{"formula": "manganese aluminum germanide", "sg": "I4mm", "xc": "r2SCAN meta-GGA", "remark": "without LO-TO splitting", "top optical phonon [cm-1]": 410}
{"formula": "SrTiPt", "sg": "P4/nmm", "xc": "HSE12s", "remark": "without LO-TO splitting", "top optical phonon [cm-1]": 277}
{"formula": "CuAuZnGeSe4", "sg": "I-4", "case": "on the lattice of CuAuZnGeS4", "xc": "r2SCAN meta-GGA", "remark": "without LO-TO splitting", "top optical phonon [cm-1]": 306}
{"formula": "In2Al2NAs3", "sg": "P-4m2", "xc": "HSE06 hybrid DFT", "remark": "without LO-TO splitting", "top optical phonon [cm-1]": 443}
{"formula": "AlB4N5", "sg": "I-4", "case": "under an applied pressure of 8 GPa", "xc": "GGA-PBEsol", "remark": "without LO-TO splitting", "top optical phonon [cm-1]": 1057}
{"formula": "Zn4S3Te", "sg": "R3m", "case": "-4.5% axial strain in the [0001] direction", "xc": "PBE0", "remark": "without LO-TO splitting", "top optical phonon [cm-1]": 352}
{"formula": "Ta6O", "sg": "C2/m", "case": "(001)-plane biaxial strain: +2.4%, cell clamped out of plane", "xc": "r2SCAN meta-GGA", "remark": "without LO-TO splitting", "top optical phonon [cm-1]": 598}
{"formula": "ScAlSb2S6", "sg": "R3m", "xc": "PET-OMAD-S+D3(BJ) (machine-learned potential)", "remark": "without LO-TO splitting", "top optical phonon [cm-1]": 395}